First-principles data

crystal, space group, system, theory, remark, electron affinity [eV]
Ca2CrNbO6, "P21/c, monoclinic", "(010) slab, 11.0 Å thin film", HSE12, not the ground state, 2.62
TlAlPo2, "I4/mcm, tetragonal", "(101) slab, 10.7 Å thin film", HSE06, -, 3.51
MgBeCd2Te4, "Cm, monoclinic", "(010) slab, 4.4 Å thin film", r2SCAN, -, 2.98
Zr3S2Se4, "C2/m, monoclinic", "atomically thin sheet, layer count 2", r2SCAN+D3(BJ), -, 5.22
InAlN2, Pna21, "(100) surface, 8.6 Å film", TPSS, -, 4.09
Ge2SeTe, "R3m, rhombohedral", "(11-20) slab, 4.1 Å thin film", vdW-DF3-opt2, -, 4.24
Sb2STe2, -, "neutral S vacancy (V_S) (6-fold site) in a sheet, 40-atom host supercell", LDA, "doubtful: the cells may differ in a second way, such as a distortion that only some of them made, so their differences needn't come from the stated change", 4.70
GeBiTe3, "P-31m, trigonal", "atomically thin sheet, layer count 4", r2SCAN+D3(BJ)-ATM, -, 4.34